LAK on r²SCAN geometries gives an O atom (bonded to 2 In and 2 Zn; 3.18 Å from the defect) at an O vacancy (charge 0; the missing O was bonded to 1 In, 1 Ga and 2 Zn; nearest metals Ga at 1.5 Å, Zn at 1.7 Å, In at 2.3 Å, Zn at 2.6 Å and Zn at 3.3 Å) in amorphous-phase InGaZnO₄ (remark: such values missed their lab check; a learned potential made the glass; the sign means little, as η is near 1) a ¹⁷O NMR quadrupolar coupling parameter C_Q of -1.94 MHz.